Calculations on SrO$_{2}$ (001) grown on TeO$_{3}$ (01$\bar{1}$2) with r2SCAN+rVV10 with HSE06 band edges yield a valence offset (film less substrate) of 2.12 eV and a conduction offset (film less substrate) of 3.67 eV.